Calculated properties

The (100) surface of SrMg2Sn2 (P4/nmm, #129) (film 9.5 angstroms in thickness) was studied in r2SCAN, where its work function Φ equals 3.51 eV.
Within PET-OMat-S (machine-learned potential), Ba3Ag4Sn2 (C2/m, #12) is found to have a K0 of 30 GPa.